Compound  System  Method  Remark  Result
amorphous In-Ga-Zn-O (In:Ga:Zn = 1:4:1)  Ga atom (bonded to 4 O; 3.29 Å from the defect) at an O vacancy (charge 0; the missing O was bonded to 3 Ga; nearest metals Ga at 1.5 Å, Ga at 1.7 Å, Ga at 2.5 Å, Ga at 3.3 Å and Ga at 3.5 Å)  HSE06 on r2SCAN geometries  such values missed their lab check; a learned potential made the glass  ⁷¹Ga C_Q 24.9 MHz
amorphous In-Ga mixed oxide with a molar In-to-Ga ratio of 1:5  Ga atom (bonded to 5 O at 1.88 to 1.98 Å), defect-free, melt-quenched sample 5  r2SCAN with semicore states  such values missed their lab check; a learned potential made the glass  ⁷¹Ga C_Q 24.1 MHz
amorphous In-Ga oxide (In:Ga = 1:2)  Ga atom (bonded to 4 O; 3.84 Å from the defect) at an O vacancy (charge +2; the missing O was bonded to 1 In and 2 Ga; nearest metals Ga at 1.7 Å, Ga at 2.0 Å, In at 2.5 Å, Ga at 3.0 Å and Ga at 3.0 Å)  HSE06 on r2SCAN geometries  such values missed their lab check; a learned potential made the glass; the sign means little, as η is near 1  ⁷¹Ga C_Q 18.5 MHz
amorphous Ga-Zn mixed oxide with a molar Ga-to-Zn ratio of 5:1  Ga atom (bonded to 4 O at 1.80 to 1.89 Å) (the lower in coupling of 2 such), defect-free, melt-quenched sample 4  LAK on r2SCAN geometries  such values missed their lab check; a learned potential made the glass  ⁷¹Ga C_Q 13.4 MHz
amorphous Ga2O3  Ga atom (bonded to 5 O at 1.88 to 2.00 Å) (the lower in coupling of 2 such), defect-free, quenched sample 5  r2SCAN with semicore states  such values missed their lab check; a learned potential made the glass  ⁷¹Ga C_Q 21.1 MHz
amorphous Ga-Zn mixed oxide with a molar Ga-to-Zn ratio of 2:1  Ga atom (bonded to 4 O at 1.80 to 1.88 Å) (the lower in coupling of 2 such), defect-free, melt-quenched sample 4  LAK on r2SCAN geometries  such values missed their lab check; a learned potential made the glass  ⁷¹Ga C_Q -10.6 MHz
amorphous Ga-Zn oxide (Ga:Zn = 1:1)  Ga atom (bonded to 4 O; to 5 O without the defect; 2.56 Å from the defect) at an O vacancy (charge +2; the missing O was bonded to 2 Ga and 2 Zn; nearest metals Ga at 2.2 Å, Zn at 2.4 Å, Zn at 2.5 Å, Ga at 2.6 Å and Ga at 3.2 Å)  LAK on r2SCAN geometries  such values missed their lab check; a learned potential made the glass  ⁷¹Ga C_Q 15.6 MHz
amorphous In-Ga-Zn-O (In:Ga:Zn = 2:3:1)  Ga atom (bonded to 5 O at 1.83 to 2.06 Å), defect-free, melt-quenched sample 3  r2SCAN with semicore states  such values missed their lab check; a learned potential made the glass  ⁷¹Ga C_Q 9.1 MHz
amorphous In-Ga oxide (In:Ga = 2:1)  Ga atom (bonded to 4 O at 1.78 to 1.87 Å), defect-free, quenched sample 8  LAK on r2SCAN geometries  such values missed their lab check; a learned potential made the glass; the sign means little, as η is near 1  ⁷¹Ga C_Q 15.1 MHz
amorphous In-Ga-Zn-O (In:Ga:Zn = 1:2:1)  Ga atom (bonded to 5 O; 3.84 Å from the defect) at an O vacancy (charge +2; the missing O was bonded to 1 In and 2 Ga; nearest metals Ga at 2.1 Å, Ga at 2.3 Å, In at 3.2 Å, In at 3.4 Å and Ga at 3.5 Å)  HSE06 on r2SCAN geometries  such values missed their lab check; a learned potential made the glass; the structure isn't a minimum in HSE06; includes a lasting rearrangement of the glass  ⁷¹Ga C_Q -18.6 MHz
amorphous Ga-Zn mixed oxide with a molar Ga-to-Zn ratio of 1:2  Ga atom (bonded to 4 O; 3.19 Å from the defect) at interstitial H (charge +1; as a hydroxyl; nearest metals Zn at 2.4 Å, Zn at 2.4 Å, Zn at 2.4 Å, Ga at 2.6 Å and Zn at 2.8 Å)  r2SCAN  such values missed their lab check; a learned potential made the glass; includes a lasting rearrangement of the glass  ⁷¹Ga C_Q -18.9 MHz; electric field gradient asymmetry parameter 0.41